Computed values

compound, space group, system, method, remark, surface formation energy [J/m²]
SnNi (10-11), P6/mmm, thickness t = 11.4 Å, PBEsol, -, 1.32
Mo4VGeSi2 (101), I4/mcm, thickness t = 4.3 Å, r2SCAN, -, 2.08
Pd7SnP2, Fmmm, "(110) surface, 7.9 Å film", BEEF-vdW, doubtful: it includes the strain energy of another functional's geometry, 1.05
MoV2Si (110), Ama2, thickness t = 7.7 Å, PBEsol, -, 2.99